Simulation summary

Cd2 Hg2 Se5 Zn1 (space group I-4m2), (100) slab, 8.5 Å film; HISS; CBM depth below vacuum 4.27 eV
Ca2LaAg2Ge2 (space group R-3m), (11-20) surface, 11.4 Å film; r²SCAN; avg. NN distance rNN 2.824 angstrom; z_max − z_min of the slab's atomic positions 9.839 angstrom; minimum interatomic distance 2.600 angstrom
Ac2CoSnO6 (space group C2/m), neutral Co-on-Ac antisite, 30-atom cell; HSE (remark: not the ground state; doubtful); calculated largest Eg near the Fermi energy 0.796 eV
Ge2 Ni6 Si2 Ti1 (space group Amm2); vdW-DF-C09; DOS within ~0.4 eV of EF 0.574 states/eV per atom
Ga1 Mg1 Zn1 (space group P-6m2), substitutional lithium impurity at the zinc site (Li(Zn)), 1 in 12; GGA-PBEsol; DOS within ~0.4 eV of EF 0.297 states/eV per atom
La2 Mg1 Si2 (space group P4/mbm), neutral lanthanum vacancy (V(La)), 30-atom cell; AM05; DOS within ~0.4 eV of EF 0.570 states/eV per atom
As4 Ge1 Hg2 Si1 (space group I-4), substitutional gold impurity at the mercury site (Au(Hg)) (site 1 of 2), 1 in 8; GGA-PBEsol; ΔE_sub 0.33 eV
Ag2HgSiS3Se (space group Cm), Fe substituting for Si, 1 in 4; GGA-PBEsol (remark: doubtful: the moment doesn't fit the electron count, so bands are partly filled on this k-mesh); total spin magnetic moment of the cell 3.334 Bohr magnetons; maximum local spin moment 2.664 Bohr magnetons